| Compound | Symmetry | System | Method | Remark | Energy of formation [eV] |
|---|---|---|---|---|---|
| Fe3PtNi8 | P2/m, monoclinic | neutral antisite platinum on the nickel sublattice (site 5 of 5), 24-atom supercell, referenced to the pure elements | MACE-MPA-0 (machine-learned potential) | - | 0.0 |
| Sr2Ga2Ge | C2/m, monoclinic | neutral germanium-site vacancy, 30-atom supercell, referenced to the pure elements | r²SCAN+D3(BJ)-ATM+SOC | doubtful: it includes the strain energy of another functional's geometry | 2.3 |